{"compound": "BaFeN3", "space_group": "P-1", "system": "Va(N)[0] defect (site 1 of 3), 30-atom cell", "method": "r2SCAN", "remark": "doubtful", "net spin moment of the cell [μB]": 3.003, "largest spin moment on one atom [μB]": 1.971}
{"compound": "Pd4CuAg", "space_group": "P-1", "method": "PBEsol", "volume [Å³/atom]": 14.4}
{"compound": "LiCdInTe3", "space_group": "P1", "method": "MACE-MPA-0 (machine-learned potential)", "bulk modulus [GPa]": 27}
{"compound": "Ti6RhCu", "space_group": "I4/mmm", "method": "HSE06", "calculated band gap [eV]": 0.00}
{"compound": "L12 MnPt3(3 1 1) surface", "space_group": "Pm-3m", "system": "5.8 Å film", "method": "PBEsol", "mean distance to the nearest neighbour [Å]": 2.627, "distance between the film's outermost nuclei [Å]": 4.491, "shortest distance between two atoms [Å]": 2.564}
{"compound": "L12 Fe3Ge", "system": "As(Ge) defect, 1 in 8", "method": "N12", "density of states within about 0.4 eV of the Fermi level [states/eV per atom]": 1.030, "spin polarisation near the Fermi level [%]": -52.25, "largest spin moment on one atom [μB]": 2.058}
{"compound": "RhPd7", "space_group": "Fm-3m", "system": "Va(Rh)[0] defect, 32-atom cell, Rh-rich", "method": "HSE06", "remark": "doubtful: it includes the strain energy of another functional's geometry", "defect formation energy [eV]": 1.17}
{"compound": "IrInO4", "space_group": "P21/c", "system": "(001) surface, 13.1 Å film", "method": "r²SCAN+SOC", "ionization energy [eV]": 5.87}
{"compound": "Pt8AgPd3Ge4", "space_group": "Cm", "method": "r2SCAN", "mean distance from Pd to its 13 nearest neighbours [Å]": 2.860, "mean distance from Ag to its 13 nearest neighbours [Å]": 2.887}
{"compound": "Mg2Sc2Zr", "space_group": "I4/mmm", "method": "PBEsol", "elastic constant C33 [GPa]": 75.57, "elastic constant C44 [GPa]": 57.03, "Poisson's ratio (Hill average)": 0.243, "longitudinal speed of sound in a polycrystal [km/s]": 5.475, "transverse speed of sound in a polycrystal [km/s]": 3.191, "elastic Debye temperature [K]": 371.9}
{"compound": "Nb4SiC2P", "space_group": "P-6m2", "system": "As(Si) defect, 1 in 4", "method": "PBEsol", "substitution energy [eV]": -0.36}
{"compound": "Hf4RuRh3(1 0 0) surface", "space_group": "I4/mmm", "system": "11.3 Å film", "method": "HSE06", "calculated band gap [eV]": 0.00}
{"compound": "scrutinyite (PbO2)", "system": "Be(Pb) defect, 1 in 8", "method": "vdW-DF2", "net spin moment of the cell [μB]": 0.002, "largest spin moment on one atom [μB]": 0.003}
{"compound": "Fr3Cu3Sb2", "space_group": "R-3m", "method": "HSE06", "bulk modulus [GPa]": 16}
{"compound": "LiSrBi", "space_group": "P4/nmm", "method": "r2SCAN", "remark": "doubtful", "mean electron mass [m_e]": 0.20}
{"compound": "KRh2P2(1 0 0) surface", "space_group": "I4/mmm", "system": "7.8 Å film", "method": "LDA", "density of states within about 0.2 eV of the Fermi level [states/eV per atom]": 0.695}